rSCAN gives ordered Ta0.5Nb0.5S (space group P-31m) (remark: doubtful: it includes the strain energy of another functional's geometry) an energy of mixing from NbS and TaS in the P63/mmc structure of 1.092 meV/atom.